First-principles data

When the (100) surface of NiGaGe (F-43m) (ending in GaGe over Ni) is calculated with r2SCAN meta-GGA, the work function is 4.58 eV. We ran r2SCAN meta-GGA on a (101)-oriented YB₂C₂ surface (P4/mbm, #127) (BC-terminated, with BC beneath) and found that its work function is 3.99 eV. We ran r2SCAN meta-GGA on the (10-11) surface plane of yttrium rhodium germanide (Y₂Rh₃Ge) (R-3m, #166) (terminated by half a layer of Y, with Rh₂Ge beneath) and found that its work function is 2.85 eV. We ran r2SCAN meta-GGA on the (001) surface plane of erbium iridium germanide (ErIrGe₂) (Immm, #71) (terminated by half a layer of Er, with 2 Ge beneath) and found that its work function is 2.89 eV. When a (0001)-oriented rhombohedral molybdenum diboride surface (Mo-terminated, with B beneath) is calculated with r2SCAN meta-GGA, the work function is 4.35 eV. When the (111) surface of EuAl2 (Fd-3m) (ending in Eu over 3 Al) is calculated with r2SCAN meta-GGA, the work function is 1.74 eV. When a (110)-oriented L12-ordered Au₃Cu surface (terminated by half a layer of CuAu, with 2 Au beneath) is calculated with r2SCAN meta-GGA, the work function is 4.91 eV. We ran r2SCAN meta-GGA on the (110) surface of beta-Ta (P42/mnm) (ending in 2 Ta over 2 Ta and 4 Ta) and found that its work function is 4.21 eV. In experiments on Ta (bcc, Im-3m), the work function is 4.8 eV (single crystal, (110) face, thermionic emission). We ran r2SCAN meta-GGA on the (10-1) surface plane of zirconium titanium palladium arsenide (Zr₂TiPd₄As₄) (Pm, #6) (As-terminated, with Pd beneath) and found that its work function is 4.74 eV. We ran r2SCAN meta-GGA on the (001) surface plane of bismuth platinum oxide (Bi₃PtO₇) (C222₁, #20) (terminated by 2 O, with BiPt beneath) and found that its work function is 5.29 eV. We ran r2SCAN meta-GGA on the (110) surface plane of pentatitanium trisilicide (Ti₅Si₃) (I4/mcm, #140) (terminated by 2 Ti, with Ti₂Si₂ beneath) and found that its work function is 3.52 eV. Experimentally, Ti5Si3 (P63/mcm) has a work function of 3.71 eV. We ran r2SCAN meta-GGA on the (010) surface plane of platinum boride (Pt₃B) (Imm2, #44) (Pt-terminated, with PtB beneath) and found that its work function is 5.14 eV. We ran r2SCAN meta-GGA on the (210) surface plane of copper disulphide (CuS₂) (Pa-3, #205) (terminated by half a layer of S, with half a layer of Cu, half a layer of S and S beneath) and found that its work function is 5.40 eV. We ran r2SCAN meta-GGA on the (110) surface plane of vanadium germanide (V₇Ge) (Pm-3, #200) (terminated by 2 V, with 2 V and 2 V beneath) and found that its work function is 3.80 eV. We ran r2SCAN meta-GGA on the (101) surface plane of lanthanum hafnium nitride (La₄HfN₅) (I4, #79) (N-terminated, with La beneath) and found that its work function is 1.62 eV. We ran r2SCAN+rVV10 on the (120) surface plane of tetraindium tritelluride (In₄Te₃) (Pnnm, #58) (terminated by half a layer of Te, with In beneath) and found that its work function is 4.66 eV. When the (111) surface plane of barium indium oxide (Ba₃InO) (Pm-3m, #221) (O-terminated, with Ba₃In beneath) is calculated with r2SCAN+rVV10, the work function is 2.55 eV. We ran r2SCAN+rVV10 on the (01-18) surface plane of tin selenide (Sn₃Se₄) (R-3m, #166) (terminated by half a layer of SnSe₂, with Se beneath) and found that its work function is 4.76 eV. We ran r2SCAN meta-GGA on the (101) surface plane of yttrium indium germanide (Y₁₁In₆Ge₄) (I4/mmm, #139) (terminated by 2 In, with Y beneath) and found that its work function is 3.57 eV. When the (110) surface plane of Ru-Rh-Zn-Sn compound RuRhZnSn (F-43m, #216) (RuRhZnSn-terminated, with RuRhZnSn beneath) is calculated with r2SCAN meta-GGA, the work function is 4.65 eV. When the (0001) surface plane of bismuth iron iridium oxide (BiFeIrO₆) (P-31c, #163) (terminated by half a layer of Fe, with 3 O beneath) is calculated with r2SCAN meta-GGA, the work function is 7.01 eV. When the (10-11) surface plane of titanium molybdenum carbide (TiMoC₂) (R-3m, #166) (terminated by half a layer of Ti, with C beneath) is calculated with r2SCAN meta-GGA, the work function is 2.70 eV. We ran r2SCAN meta-GGA on the (001) surface plane of iron aluminum silicide (Fe₂Al₃Si₃) (P2₁/c, #14) (terminated by half a layer of Si, with Si beneath) and found that its work function is 4.52 eV. We ran r2SCAN meta-GGA on the (211) surface of BiCu2O4 (I41/a) (ending in BiO over O) and found that its work function is 4.73 eV.